Calculated properties

When the reaction Mg-O-H* + SiCl4 → Mg-O-SiCl3* + HCl (next cycle's ligand exchange; following O-H* + MgCp2 → O-Mg(C5H5)* + CpH and then O-Mg(C5H5)* + H2O → O-Mg(OH)* + CpH; the grafted Mg is bonded to two O and one OH of the surface) on low-cristobalite SiO<sub>2</sub>(101) carrying 4.9 single (Q³) SiOH groups per 100 Å² (in-plane supercell area of 1.63 nm²) is calculated with transition-state theory on rev-vdW-DF2//r2SCAN+rVV10 (remark: r2SCAN+rVV10 missed its lab check on barriers; a higher saddle may lie on the way; the products lie above the transition state; the starting surface has a lower form; this method's largest rise lies between other states), the base-10 logarithm of the rate constant (in s⁻¹) for surmounting the barrier from an intermediate at 100 °C is 9.6, the base-10 logarithm of the rate constant (in s⁻¹) for surmounting the barrier from an intermediate at 200 °C is 10.1, the base-10 logarithm of the rate constant (in s⁻¹) for surmounting the barrier from an intermediate at 300 °C is 10.4 and the base-10 logarithm of the rate constant (in s⁻¹) for surmounting the barrier from an intermediate at 400 °C is 10.7.